Simulation summary

At the PBE0-D3(BJ) level, the gas-phase reaction IrCp(CO)(PMe3) → IrCp(CO) + PMe3 shows a Ir-P distance to the leaving ligand in the reactant of 2.219 Å, a total Wiberg-Mayer bond order to the leaving ligand of 0.76, a relaxed force constant of the bond that breaks of 272 N/m, a Bader charge on the leaving ligand in the reactant of 0.36 e and an electronic dissociation energy to unrelaxed fragments of 330 kJ/mol.